DFT results

formula & space group & method & unit-cell parameter a [Å] & c-axis length [Å] \\
\hline
TiCuSb & P63/mmc & PBE & 4.523 & 5.786 \\